With PBEsol on HSE06 geometries, we obtain for Os on Al's site in α-Al2O3 (space group R-3c) (charge 0, spin 1/2, about C3 symmetry, nucleus: Al with 6 O at 1.84 to 2.03 Å, 2.69 Å from the atom with the most spin) (remark: the isotropic part lacks core polarization) an isotropic hyperfine parameter a for ²⁷Al of 2.72 MHz and an axial part b of the aluminum-27 hyperfine interaction (A∥ = A_iso + 2b) of 0.92 MHz. With PBEsol on HSE06 geometries, we obtain for an aluminum atom occupying a silicon lattice site paired with a phosphorus atom occupying a silicon lattice site (AlSi–PSi) in sinoite (N₂OSi₂) (charge -1, spin 1/2, about C1 symmetry, nucleus: Al with 1 O at 1.78 Å and 3 N at 1.82 to 1.84 Å, part of the defect, 2.9 Å from the atom with the most spin) (remark: this charge is never the stable one; the isotropic part lacks core polarization) an isotropic hyperfine parameter a for ²⁷Al of -7.75 MHz and an axial part b of the aluminum-27 hyperfine interaction (A∥ = A_iso + 2b) of 0.45 MHz.